Computed values

[DFT (r2SCAN)] amorphous In-Ga-Zn-O (In:Ga:Zn = 1:1:4), O atom (bonded to 1 In and 3 Zn; 2.98 Å from the defect) at an O vacancy holding two H (charge +2; as one H on metal and a hydroxyl; the missing O was bonded to 4 Zn; nearest metals Zn at 2.0 Å, Zn at 2.3 Å, Zn at 2.3 Å, Zn at 2.3 Å and Zn at 3.5 Å) (remark: not checked against measurements; a learned potential made the glass; without the cell's charged background, about 0.2 eV higher per unit of positive charge; with the core hole its sign may differ): initial-state O 1s core-level shift (CLS) from the mean O binding energy in the defect-free film = 0.28 eV, O 1s binding energy shift in the initial-state approximation, relative to the same atom without the defect = -0.18 eV
[ωB97X-D3(BJ)] gaseous TaCl2(NH2)⁻, doublet, anion of: amidodichlorotantalum (remark: a ground state's spin is unsure): ZPE correction = 0.712 eV, lowest harmonic vibrational frequency = 79 1/cm, highest harmonic vibrational frequency = 3579 1/cm
[rev-vdW-DF2] step in which adsorbed CH2CO and adsorbed O react to give adsorbed CHCO and adsorbed OH on Ni(111) (remark: not checked against measurements): reaction energy with each species adsorbed separately = -0.20 eV
[PBEsol ΔSCF on r2SCAN+rVV10 geometries] F-covered Si(100)-p(2×1) with all dimers doubly occupied (one F per dimer Si), surface Si atom (bonded to F and 2 Si, and to C of the adsorbate; 1.4 Å below the adsorbate-free surface's top heavy atom) beside reacted pyridine (inserted into a surface Si-Si bond), adsorbate coverage of 0.85 per nm² (remark: other products may be lower): Si 2p3/2 binding energy (referenced to the vacuum level of the adsorbate-free surface, calibrated to one measured line) = 106.59 eV, EB(Si 2p3/2) − EB(substrate Si 2p3/2) = 0.96 eV
[r2SCAN+rVV10] single Ni atom on Se-deficient freestanding monolayer 1T-HfSe2, with a closest pair of Se atoms removed from the top and bottom surfaces, activated state for permeation through the membrane (remark: the spin state depends on the k-mesh): Hirshfeld magnetic moment of Ni = 0.01 Bohr magnetons, total spin moment M_tot = 2 Bohr magnetons
[ωB97M-V/C-PCM//B3LYP-D4] HF attack on a Ge(OH)3-SiH3 cluster representing SiGe with Ge–Si bond rupture in aqueous medium, microsolvated by 3 extra waters, 1 mol/L etchant, associative route (remark: this method missed its lab check): ΔG(separated reactants → reactant complex) at 25 °C = 30.4 kJ mol⁻¹, Gibbs free energy at 25 °C of adduct intermediate Int1 referenced to the infinitely separated reactants = 40.4 kJ mol⁻¹, relative Gibbs energy ΔG of INT2 (bond cleaved, incoming group bound to the central atom, 25 °C, separated reactants as zero) = 183.4 kJ mol⁻¹, G_rel of the product complex (25 °C, reference: infinitely separated reactants) = -11.3 kJ mol⁻¹
[rev-vdW-DF2] RuCl(CO)3 on the (0001) surface of ruthenium: minimum Ru-Ru bond length between adsorbate and surface = 2.50 Å, closest C(ads)–Ru(surf) contact = 2.02 Å, closest Cl(ads)–Ru(surf) contact = 2.45 Å, r_max(Ru–C), adsorbate-internal bonds = 2.03 Å, r_max(C–O), adsorbate-internal bonds = 1.25 Å, adsorbate Ru–O bond length = 2.19 Å
[harmonic transition-state theory on r2SCAN+rVV10//rev-vdW-DF2] step in which adsorbed CH3C(CH)CH2 and adsorbed O react to give adsorbed CH3C(CH)CH and adsorbed OH on Mo(321) (remark: the same calculation in rev-vdW-DF2 missed its lab check on barriers): 200 °C forward rate constant per site at unit coverages, log10(k/s⁻¹) = 2.5, 300 °C forward rate constant per site at unit coverages, log10(k/s⁻¹) = 4.3, 400 °C forward rate constant per site at unit coverages, log10(k/s⁻¹) = 5.6, log₁₀(k_−1/s⁻¹), reverse step, per site with θ = 1 for each reacting adsorbate, T = 300 °C = 4.4
[HSE06 on r2SCAN geometries] GaAs [F-43m], interstitial Cu at the As core of the Lomer edge dislocation, Burgers vector 1/2⟨110⟩, line along ⟨110⟩, glide plane (001), core structure: 5/7 ring, one defect per 16.0 Å of line (remark: the same calculation in r2SCAN missed its lab check in Si; includes the potential of a charged line, which depends on the cell; the crystal between the cell's cores is strongly sheared): binding energy to the dislocation (positive = attractive) at a Fermi level 0.28 eV above the VBM = 0.10 eV, binding energy to the dislocation (positive = attractive) at a Fermi level 0.69 eV above the VBM = 0.34 eV
[r2SCAN+rVV10] amorphous HfO2 with 6.7 OH per nm², reaction O-H* + Hf(MeCp)2Me(OMe) → O-Hf(MeCp)2(OMe)* + CH4 (Hf(MeCp)2Me(OMe) = methoxo(methyl)bis(methylcyclopentadienyl)hafnium) at a full inhibitor layer of butanethiol (bound by BuSH + OH* → C4H9S* + H2O; 3.3 per nm²), less one molecule per cell,, 1.19 nm² cell (remark: one patch of a glass that a learned potential made): transition-state H–C distance (reacting atoms) = 1.48 Å, transition-state Hf–O distance (reacting atoms) = 2.14 Å, transition-state O–H distance (reacting atoms) = 1.13 Å, transition-state Hf–C distance (reacting atoms) = 2.60 Å
[DD-PBE0 on HSE06 geometries] zinc blende Si0.5Ge0.5 [#216], vacant silicon site (VSi), an ordered alloy, charge +1, spin 1/2, about C3v symmetry, nucleus: Si with 4 Ge at 2.40 Å, 4.68 Å from the atom with the most spin, mean of 3 alike (remark: sensitive to the k-mesh): net spin within the atom's Voronoi cell = 0.000 electrons
[DFT (r2SCAN)] amorphous InGaZnO4, Ga atom (bonded to 4 O; 3.02 Å from the defect) at interstitial H (charge +1; as a hydroxyl; nearest metals Ga at 2.4 Å, Ga at 2.5 Å, Zn at 2.7 Å, Ga at 3.0 Å and Ga at 3.1 Å) (remark: not checked against measurements; a learned potential made the glass; without the cell's charged background, about 0.2 eV higher per unit of positive charge; with the core hole its sign may differ): initial-state Ga 1s core-level shift (CLS) from the mean Ga binding energy in the defect-free film = -0.12 eV, Ga 1s binding energy shift in the initial-state approximation, relative to the same atom without the defect = -0.06 eV